Computed values

Calculations on Sc5Al2N7 [R-3m] (-1% uniaxial strain along [0001]) with PET-MAD-S 1.6 (machine-learned potential) yield a volume per atom of 10.3 Å^3/atom. With GGA-PBEsol, we obtain for WTa3C2N2 [Cm] (remark: doubtful: it includes the strain energy of another functional's geometry) a formation energy per atom of -0.77 eV/atom.